DFT results

We ran DFT-PBEsol on AgCo3Ir2 in P3m1, #156 and found that its magnetic moment is 0.99 μ_B/atom. When a sheet of Hf2VS4Se2 in C2/m (2 layers) is calculated with optB86b-vdW, the magnetic moment is 0.11 μ_B/atom. We ran DFT-PBEsol on a tetragonal MoO2(110) slab (slab thickness = 6.5 Å) and found that its magnetic moment is 0.05 μ_B/atom. We ran DFT-PBEsol on an As2BaIrMn(100) slab in I-4m2, #119 (slab thickness = 5.9 Å) (remark: not the ground state) and found that its magnetic moment is 0.66 μ_B/atom. When VC in P-6m2 is calculated with DFT-PBEsol, the magnetic moment is 0.29 μ_B/atom. We ran hybrid DFT (HSE06) on a FeSc4Zn3(110) slab in P4/mmm, #123 (slab thickness = 6.8 Å) and found that its magnetic moment is 0.01 μ_B/atom. We ran DFT (r2SCAN) on a film, in (001) orientation, of CaCrO3 (~8 Å thick, outermost O replaced by S) and found that its magnetic moment is 0.53 μ_B/atom. When the (100) surface of SrMnSb2 in P4/nmm (8.7 Å film) is calculated with hybrid DFT (HSE06) (remark: not the ground state), the magnetic moment is 1.01 μ_B/atom. We ran rMS-RPBEl on a CrHfP(001) slab in Pnma, #62 (slab thickness = 3.7 Å) (remark: doubtful) and found that its magnetic moment is 0.20 μ_B/atom. When a film, in (10-11) orientation, of AlB2 (~10 Å thick, outermost Al replaced by Mn) is calculated with PBEsol+SOC, the magnetic moment is 0.41 μ_B/atom. We ran DFT (r2SCAN) on NdCoSi3 in I4mm and found that its magnetic moment is 0.67 μ_B/atom. When a C2MnY(11-20) slab in P6_3/mmc, #194 (slab thickness = 8.4 Å) is calculated with hybrid DFT (HSE06), the magnetic moment is 0.72 μ_B/atom. When MnCo4 in I4/m is calculated with BEEF-vdW, the magnetic moment is 1.94 μ_B/atom. We ran rev-vdW-DF2 on an AlFeMnMo(110) slab in F-43m, #216 (slab thickness = 6.1 Å) and found that its magnetic moment is 0.48 μ_B/atom. When Co3Ti in I4/mmm, #139 is calculated with WC, the magnetic moment is 0.74 μ_B/atom. We ran DFT-PBEsol on a Co2Ni(001) slab in I4_1/amd, #141 (slab thickness = 5.2 Å) (remark: doubtful) and found that its magnetic moment is 1.46 μ_B/atom. When a NiPd(001) slab in C2/m, #12 (slab thickness = 13.0 Å) is calculated with DFT-PBEsol, the magnetic moment is 0.53 μ_B/atom. We ran DFT (LDA) on a film, in (110) orientation, of AlCoCuIr (~8 Å thick, outermost Al replaced by Ru) and found that its magnetic moment is 0.37 μ_B/atom. We ran DFT-PBEsol on CrN6Ti5 in C2/m, #12 (remark: not the ground state) and found that its magnetic moment is 0.17 μ_B/atom. When BiCo2O6 in P-31m, #162 is calculated with DFT (r2SCAN), the magnetic moment is 0.15 μ_B/atom. We ran DFT-PBEsol on a MnSb2(111) slab in Pa-3, #205 (slab thickness = 7.5 Å) and found that its magnetic moment is 1.02 μ_B/atom. When Ba3Ti2MnO9 in P-3m1 is calculated with DD-r2SCANH, the magnetic moment is 0.20 μ_B/atom. When F6KMn in R-3m, #166 is calculated with DFT (r2SCAN), the magnetic moment is 0.25 μ_B/atom. We ran hybrid DFT (HSE06) on the (110) surface of LiFeSi2O6 in C2/c (12.6 Å film) (remark: not the ground state) and found that its magnetic moment is 0.50 μ_B/atom.